When ZnHf(BO3)2 (R-3) is calculated with r2SCANh, the average volume per atom is 9.8 Å3/atom. We ran r2SCAN on Na3Nb4O12Sr (#167) and found that its net spin moment is 0.00 Bohr magnetons per atom. When CsGeN3Sc4 (#63) is calculated with r2SCAN, the formation enthalpy is -1.51 eV per atom. We ran r2SCAN on Li29Zn2O(CN2)15(NH2) (#1) and found that its net spin moment is 0.00 Bohr magnetons per atom. We ran r2SCAN+rVV10 on GeHg2P8Sn3Zn2 (#81) and found that its D_calc is 5.46 g/cc, its ΔE vs. competing phases is 29 meV per atom and its cohesion energy is 3.11 eV per atom. We ran HSE06 with spin-orbit coupling on Na2Pb2Se2Te (#166) and found that its calculated band gap Eg is 1.14 eV. We ran r2SCAN+rVV10 on BeGeO6Te (#102) and found that its average volume per atom is 9.3 Å3/atom. When AlMn2Ni5 (#123) is calculated with r2SCAN, the incompressibility is 175 GPa. When Be3MgS2Se3Zn (#36) is calculated with r2SCAN+rVV10, the D_calc is 3.74 g/cc, the ΔE vs. competing phases is 71 meV per atom and the cohesion energy is 4.01 eV per atom. When the (10-17) surface of WB4 (R-3m) is calculated with r2SCAN+rVV10, the surface energy per unit area is 3.03 J/m^2. We ran r2SCAN on Ga3Ni2 (#164) and found that its formation enthalpy is -0.42 eV per atom. We ran r2SCAN on Ca2CrTc2O12 (Pbcn) and found that its net spin moment is 0.00 Bohr magnetons per atom. When N8Na8SrW2Zn (#5) is calculated with an optimally tuned hybrid (PBE-based, with a spin-orbit correction), the calculated smallest vertical gap minus fundamental gap at the optimally tuned hybrid level is 0.00 eV. We ran r2SCAN on the (0001) Hf4InN3Sn2 surface (#166) and found that its surface energy per unit area is 0.49 J/m^2. When Cd2P4SiTh (#121) is calculated with r2SCAN, the average volume per atom is 21.4 Å3/atom. When Al2BaZn3 (#65) is calculated with r2SCAN, the net spin moment is 0.00 Bohr magnetons per atom. We ran HSE06 on NdTa2O5N (Pnma) and found that its formation enthalpy is -2.85 eV per atom. When B12H12Zn (#15) is calculated with r2SCAN, the net spin moment is 0.00 Bohr magnetons per atom. When In3Bi (I-42d) (face: (0 0 1)) is calculated with a learned potential, on slabs that it relaxed and DFT didn't, the weighted surface energy ⟨γ⟩ from the Wulff construction (slabs optimised with an ML potential, not with DFT) is 0.47 J/m^2, the area fraction of the dominant facet family in the Wulff shape (MLIP-relaxed slabs, no DFT relaxation) is 46 %, the Wulff shape flatness (MLIP-relaxed slabs, no DFT relaxation) is 1, the equilibrium crystal shape (ECS) elongation from MLFF-relaxed slabs without DFT relaxation is 1.05, the sphericity Ψ of the Wulff construction from slabs optimized with a machine-learned interatomic potential and not with DFT is 0.95 and the A({001})/A_total in the Wulff construction (slabs relaxed by MLIP only, not DFT) is 4 %. We ran r2SCAN on interstitial H in NaAuIn4 (Cmcm) and found that its H–host binding energy for a single guest atom is -0.55 eV, its ΔV_rel(H_i) is 7.7 Å3 and its change in total magnetization of the cell upon insertion of one H atom is 0.00 μB. We ran r2SCAN on the (001) C10Hf15Pb6 surface (#12) and found that its molecular H2O adsorption energy (DFT, r2SCAN) is -0.10 eV. We ran r2SCAN on LaSc2GaN4 (I-42m) and found that its calculated band gap Eg is 2.60 eV. We ran r2SCAN+rVV10 on rhombohedral perovskite KNbO3 and found that its D_calc is 4.65 g/cc, its ΔE vs. competing phases is -90 meV per atom and its cohesion energy is 6.08 eV per atom. As measured, KNbO3 (rhombic, Amm2) has a density of 4.64 g/cm³. When IrNi3Pt4Ta4 (#6) is calculated with r2SCAN, the incompressibility is 251 GPa. We ran r2SCAN on the (11-20) Al2Fe3MnVW surface (#160) (spin-restricted) and found that its electron work function is 4.81 eV. When CuLiNd3O28S4Te4Ti (#1) is calculated with r2SCAN+U, the average volume per atom is 13.8 Å3/atom. We ran r2SCAN on BaN9Ta3W3 (#157) and found that its formation enthalpy is -0.86 eV per atom. When SSe8 (#5) is calculated with HSE06, the calculated band gap Eg is 1.72 eV. When Mo7O48OsRb8Sb8 (#8) is calculated with HSEsol (remark: the magnetic order is undecided), the site magnetic moment (max.) is 0.72 μB and the volume magnetization μ0M is 0.02 T. When AlO4RbTi (#2) is calculated with an optimally tuned hybrid (PBE-based), the optimally tuned αSR is 26.4 % and the Wannier spread Ω of the orbital used for tuning is 1.23 Å². When GaHgIO6 (#163) is calculated with r2SCAN+rVV10, the net spin moment is 0.00 Bohr magnetons per atom. When O6S4Zr5 (#139) is calculated with G0W0 with the Wannier-Mott model (from r2SCAN) (remark: with the binding by the Wannier-Mott model), the calculated optical energy gap from BSE on top of G0W0 is 2.14 eV and the lowest zero-momentum exciton energy EX (G0W0/BSE) is 2.14 eV.